Crystal; Space group; Theory; Remark; Formation energy from the elements [eV per atom]
tetragonal Cs₅AuO₂Te; P4/mmm; r2SCAN; -; -1.19
β-CuAlO₂; -; optB88-vdW; doubtful: it includes the strain energy of another functional's geometry; -2.18
BaSrCa2Au4Zn4; C2/m; PBEsol; -; -0.56
orthorhombic Zr₃TiPb₂O₄; Amm2; MACE-MPA-0 (machine-learned potential); -; -2.05
monoclinic MgV₂Cl₆; C2/m; PET-OMat-S+D3(BJ) (machine-learned potential); not the ground state; -1.63
rhombohedral Sc₂OSeF₂; R3̄m; MS1; doubtful: it includes the strain energy of another functional's geometry; -3.18
tetragonal TaNb₂Rh₃; P4/mmm; PBEsol; -; -0.45
tetragonal Ca₂ZnGa₃Al₄; P4̄m2; HSE06; -; -0.33
cubic MgAuIn; F4̄3m; RPA@r2SCAN; -; -0.38
monoclinic K₂Y₂SeS₃; Cm; PET-OMat-S (machine-learned potential); -; -1.83
tetragonal Li₃AgCl₄; I4̄2m; HSE06; -; -1.63
cubic La₃ZrO; Pm3̄m; r2SCAN; -; -1.14
tetragonal NaK₂Br₃; I4/mmm; r2SCAN; -; -1.99
cubic MgRhPdZn; F4̄3m; r2SCAN; -; -0.60
monoclinic Mg₂AgInS₄; Cm; TPSS; doubtful: it includes the strain energy of another functional's geometry; -0.92
tetragonal ScAu₂NiB; P4/mmm; SevenNet-0 (machine-learned potential); -; -0.24
orthorhombic CaAg₃Ga₂; Cmmm; r2SCAN-L; -; -0.22
RbNa2Sc3Te6; Cm; r2SCAN; -; -1.41
Nb2MoRu4Ir; P4/mmm; MACE-MPA-0 (machine-learned potential); -; -0.13
rhombohedral RbKBr₂; R3̄m; r2SCAN; -; -2.08
SrPt2Zn3; P6/mmm; r2SCAN; -; -0.66
orthorhombic Cd₃ZnTe₃S; Pmm2; rSCAN; doubtful: it includes the strain energy of another functional's geometry; -0.58
cubic Sc₃GaN; Pm3̄m; vdW-DF2; -; -1.12
CaAg3B; P-6m2; r2SCAN+SOC; -; 0.28